Computed values

When L12 Ni3Cu is calculated with r²SCAN, the net magnetization is 0.4 μ_B/atom.